First-principles data

NbAs in I4₁md, no. 109, freestanding 2.95-nm-thick (001)-oriented thin film, 20 atomic planes, different top and bottom terminations (top: Nb), ordered array of 8.3 H adatoms per nm² on the upper surface / r²SCAN (remark: magnetic here, unlike the bulk, perhaps spuriously; not relaxed again in its lowest spin state) / z(H) − z(highest film atom): 1.15 Å / smallest H adatom–Nb nearest-neighbour separation: 2.08 Å